DFT results

When RbLiCdS2 [#119] is calculated with PET-OMat-S (machine-learned potential), the compression modulus is 25 GPa.